First-principles data

PET-OMat-S (machine-learned potential) predicts that Nb3Mo3RuRh (Pmm2) has a ΔE_f of -0.11 eV atom⁻¹.
DFT (PBEsol) predicts that Ga2Al2TeSe5 (P1) has a ΔE_f of -0.62 eV atom⁻¹.
DFT (r2SCAN) gives KAg2PTe4 (I-42m) a ΔE_f of -0.26 eV atom⁻¹.
SOGGA predicts that In4AlPSb4 (R3m) has a ΔE_f of -0.02 eV atom⁻¹.
hybrid DFT (HSE06) gives AuMgBi (P3m1) a ΔE_f of -0.17 eV atom⁻¹.
TM gives Cd₂HgBe₂S₅ (R3m) a ΔE_f of -0.56 eV atom⁻¹.
TM gives Mo₂IrSi₃ (P4/mmm) a ΔE_f of -0.38 eV atom⁻¹.
DFT-LDA predicts that Ru₂Ni₂Co (Immm) (remark: doubtful: it includes the strain energy of another functional's geometry) has a ΔE_f of 0.13 eV atom⁻¹.
PET-OMat-S (machine-learned potential) gives HfTiCu (I4mm) a ΔE_f of -0.13 eV atom⁻¹.
hybrid DFT (HSE06) predicts that HfTa₂C₃ (P-3m1) has a ΔE_f of -0.63 eV atom⁻¹.
PET-OMAD-S (machine-learned potential) predicts that ordered Si₀.₂₅Ge₀.₇₅C (P-43m) has a ΔE_f of 0.21 eV atom⁻¹.
PET-OMAD-S (machine-learned potential) gives TiTaNbIr (F-43m) a ΔE_f of -0.46 eV atom⁻¹.
DFT-LDA predicts that AgCu₂PS₄ (Pmn2₁) (remark: doubtful: it includes the strain energy of another functional's geometry) has a ΔE_f of -0.33 eV atom⁻¹.
rVV10 predicts that TiSn₃Te₄S₄ (P2/m) has a ΔE_f of -0.43 eV atom⁻¹.
revTPSS predicts that Ag₂ZnGa (Cmmm) (remark: doubtful: it includes the strain energy of another functional's geometry) has a ΔE_f of -0.03 eV atom⁻¹.
PET-MAD-S 1.6 (machine-learned potential) gives MoNbCSn (P-3m1) a ΔE_f of -0.27 eV atom⁻¹.
DFT-LDA gives Cs₂BaCl₂Br₂ (I4/mmm) (remark: doubtful: it includes the strain energy of another functional's geometry) a ΔE_f of -2.24 eV atom⁻¹.
BEEF-vdW predicts that WNb₃Si₃Ge (Pm) (remark: doubtful: it includes the strain energy of another functional's geometry) has a ΔE_f of -0.20 eV atom⁻¹.
LAK predicts that Zr₂N₂O (I4/mmm) has a ΔE_f of -2.41 eV atom⁻¹.
DFT-LDA gives Al₇P₂Sb₅ (R3m) (remark: doubtful: it includes the strain energy of another functional's geometry) a ΔE_f of -0.22 eV atom⁻¹.
DFT (r2SCAN) predicts that Ti3AlC (Pm-3m) has a ΔE_f of -0.69 eV atom⁻¹.
DFT (PBEsol) gives BaCaSr₄In₂O₂ (I4/mmm) a ΔE_f of -1.34 eV atom⁻¹.
hybrid DFT (HSE06) predicts that Ta₄Ti₂C₃ (P3m1) (remark: doubtful: it includes the strain energy of another functional's geometry) has a ΔE_f of -0.76 eV atom⁻¹.
DFT (PBEsol) predicts that Sc₂O₂S (P-3m1) has a ΔE_f of -3.15 eV atom⁻¹. In the lab, Sc2O2S (hexagonal, P63/mmc) shows a formation enthalpy of -1828 kJ/mol (298 K).
OFR2 gives VFeSb (P63/mmc) (remark: doubtful) a ΔE_f of 0.09 eV atom⁻¹.
r2SCAN+rVV10 predicts that Sc₄TiVPd₆ (C2/m) (remark: doubtful) has a ΔE_f of -0.72 eV atom⁻¹.
PET-OMat-S (machine-learned potential) gives Mg₃Pt₂Cu (Cmmm) a ΔE_f of -0.60 eV atom⁻¹.
DFT (r2SCAN) predicts that YInSTe (R3m) has a ΔE_f of -1.38 eV atom⁻¹.
PET-MAD-S 1.6 (machine-learned potential) gives MgGa₂SnN₄ (Pmm2) a ΔE_f of -0.51 eV atom⁻¹.
RPA@r2SCAN predicts that Ca₂SeH₂ (P-3m1) has a ΔE_f of -1.25 eV atom⁻¹.
r2SCAN+rVV10 predicts that CoV (Pm-3m) has a ΔE_f of -0.17 eV atom⁻¹.
DFT (PBEsol) predicts that Hg3Zn2Se5 (R3m) has a ΔE_f of -0.36 eV atom⁻¹.